First-principles data

| crystal | space group | case | functional | remark | C_Q(⁴⁷Ti) [MHz] |
|---|---|---|---|---|---|
| rutile TiO2 | P42/mnm | Re on Ti's site, charge 0, spin 3/2, about D2h symmetry, nucleus: Ti with 6 O at 1.92 to 2.00 Å, 2.99 Å from the atom with the most spin, mean of 2 alike | r2SCAN on HSE06 geometries | not checked against measurements; the sign means little, as η is near 1 | -14.7 |